Calculated properties

Compound; Symmetry; measured; Functional; Result
MgSiO3; Pbca; band gap = 8.8 eV (enstatite, 300 K, normal-incidence specular reflectance); HSE06 with spin-orbit coupling; computed band gap 6.76 eV
SrTi₂As₂O; P4/mmm; -; r2SCAN; "largest atomic moment 0.37 μB; magnetisation 0.00 T; size of the spin polarisation at Fermi level 0.00 %; lead of parallel spins over the best other order -16 meV per magnetic atom"
Pr₃Mg₄Tl₄; Immm; -; r2SCAN; resistivity at 300 K 43.0 μΩ cm
β-AlF₃; -; AlF3 (phase not stated): thermal conductivity = 0.31 W/(m K) (cross-plane, 0.194-0.544 um film on sapphire); r2SCAN; "lattice thermal conductivity along a at 300 K by the Boltzmann equation in r2SCAN 10.07 W/(m K); lattice thermal conductivity along b at 300 K by the Boltzmann equation in r2SCAN 8.71 W/(m K); lattice thermal conductivity along c at 300 K by the Boltzmann equation in r2SCAN 13.40 W/(m K); free path beyond which half of the heat is carried at 300 K by the Boltzmann equation in r2SCAN 9.3 nm; mean lattice thermal conductivity with one isotope of each element at 300 K by the Boltzmann equation in r2SCAN 10.73 W/(m K); share of the heat-carrying phonons' scattering that is by four-phonon collisions at 300 K by the Boltzmann equation in r2SCAN 9.0 %"